PET-MAD-S 1.6 (machine-learned potential) run on Sc2AlBiO6 (R3), biaxially strained by +1% in the (0001) plane finished: strain energy = 2.613 meV atom⁻¹, mean in-plane stress σ_∥ (positive = tensile) = 3.669 GPa
LDA run on InLiO (P4/mmm), biaxially strained by -1.6% in the (110) plane finished: electronic DOS in a window of about ±0.2 eV centered on the Fermi energy = 0.149 states/eV per atom, strain energy = 4.441 meV atom⁻¹, mean in-plane stress σ_∥ (positive = tensile) = -3.255 GPa